Calculated properties

Task: estimate the B3LYP result for monoclinic In$_{2}$AlPAs$_{2}$ [Cm] (uniaxial strain ∥ [010]: +1.6%).
Answer: theoretical E$_{g}$ (direct) 1.951 eV

Q: What does vdW-DF give for rhombohedral SrAl$_{2}$TiO$_{6}$ [R32] (external pressure of 1.5 GPa)?
A: The theoretical E$_{g}$ (direct) is 1.859 eV.

Q: What does HSE06@PBE give for chalcopyrite zinc silicon arsenide ((100) in-plane biaxial strain of -1%)?
A: The theoretical E$_{g}$ (direct) is 1.656 eV.
In experiments on unstrained ZnSiAs2 (chalcopyrite, I-42d), the smallest direct gap is 2.12 eV (300 K, A transition, pseudodirect material).

Q: What does HSE06@PBE give for rhombohedral YIn$_{2}$AlO$_{6}$ [R3]?
A: The theoretical E$_{g}$ (direct) is 3.965 eV.

Q: What does DFT (PBE) give for monoclinic Ga$_{3}$Al$_{3}$Sb$_{3}$Bi$_{2}$As [Cm] (external pressure of 1.5 GPa) (remark: doubtful: the gap is so narrow that the bands may be crossed or inverted)?
A: The theoretical E$_{g}$ (direct) is 0.107 eV.

Q: What does DFT (PBE) give for trigonal Cu$_{2}$ScGaO$_{4}$ [P-3m1]?
A: The theoretical E$_{g}$ (direct) is 1.425 eV.

Q: What does HSE03 give for pyrochlore lutetium titanate [Fd-3m] (external pressure of 2 GPa)?
A: The theoretical E$_{g}$ (direct) is 3.994 eV.

Task: estimate the DFT (PBEsol) result for RbCuTiN2 [P-4m2].
Answer: theoretical E$_{g}$ (direct) 1.226 eV

Task: estimate the DFT (PBE) result for orthorhombic Li$_{3}$NO$_{4}$ [Pnma].
Answer: theoretical E$_{g}$ (direct) 5.376 eV

Task: estimate the revTPSS result for Fe<sub>2</sub>BiAlO<sub>6</sub> [R3, rhombohedral].
Answer: theoretical E$_{g}$ (direct) 0.911 eV

Task: estimate the PBE0+D3(BJ)-ATM result for trigonal InGa$_{3}$Se$_{3}$S [P3m1].
Answer: theoretical E$_{g}$ (direct) 2.020 eV

Q: What does SCAN give for cubic Ga$_{4}$SbAs$_{3}$ [P-43m] (uniaxial strain ∥ [110]: +3%) (remark: doubtful: the gap is so narrow that the bands may be crossed or inverted)?
A: The theoretical E$_{g}$ (direct) is 0.097 eV.
Experiment gives GaAs0.75Sb0.25 (alloy, F-43m) a band gap of 1.08 eV (film, 300 K, photoemission).